Calculated properties

revTPSS gives Tl4Ta2S11 (P-1) a unit cell dimension a of 7.957 Å, a b lattice parameter of 9.028 Å, a lattice parameter c of 13.152 Å, an α of 72.97 °, an angle between the a and c axes of 89.00 ° and an angle between the a and b axes of 84.97 °.